DFT results

Q: What does HSE06+SOC give for electrons in the conduction band of ordered W0.5Mo0.5O3 in Amm2, No. 38?
A: The Seebeck coefficient at 300 K (doping 1e+18 per cm³) is -503 μV/K, the Seebeck coefficient at 300 K (doping 1e+19 per cm³) is -317 μV/K, the Seebeck coefficient at 300 K (doping 1e+20 per cm³) is -181 μV/K and the Seebeck coefficient at 300 K (doping 1e+21 per cm³) is -49 μV/K.

Task: estimate the HSE06+SOC result for electrons in the conduction band of InF3 in Pm-3m, No. 221.
Answer: Seebeck coefficient at 300 K (doping 1e+18 per cm³) -386 μV/K, Seebeck coefficient at 300 K (doping 1e+19 per cm³) -196 μV/K and Seebeck coefficient at 300 K (doping 1e+20 per cm³) -59 μV/K